First-principles data

Task: estimate the r²SCAN+rVV10 result for the O adatom on Cl-terminated Ge(111), each top Ge atom bearing one Cl (surface concentration 0.80E14 cm-2) (remark: not checked against measurements; a bond of the surface opens).
Answer: adsorption energy (negative if bound) -4.36 eV and adsorption energy (against half a free O2 molecule) -1.53 eV